Simulation summary

Crystal; Space group; Theory; Shear elastic modulus [GPa]; Young's modulus [GPa]
Ag4HgGe2S7; Cc; r²SCAN+rVV10; 13; 37
ScAl7O12; R3c; r2SCAN meta-GGA; 141; 354
Ca2Y2O5; P63mc; r²SCAN+rVV10; 54; 142
CaLu3CuAu3Si4; P63/mmc; r2SCAN meta-GGA; 51; 132
Cs2ZnSnS4; C2; r²SCAN+rVV10; 8; 21
K6OS2; P-62m; r²SCAN+rVV10; 14; 36
HfCd; P4/nmm; r2SCAN meta-GGA; 36; 95
AgGaP2S6; C2; r²SCAN+rVV10; 19; 48
TlAsTeO6; P-31c; r2SCAN meta-GGA; 31; 80
La2Gd4O9; C2/m; r2SCAN meta-GGA; 56; 148
CrSn6Ge6Te13; P1; r2SCAN meta-GGA; 15; 38
MgScVO4; P4122; r2SCAN meta-GGA; 73; 190
Fe7Co9; Pm-3m; r2SCAN meta-GGA; 100; 258
KLi2SbTe4; I-42m; r²SCAN+rVV10; 9; 24
Li2HgS2; C2/m; r²SCAN+rVV10; 16; 40
ZnBe3Se4; Pmm2; r²SCAN+rVV10; 48; 119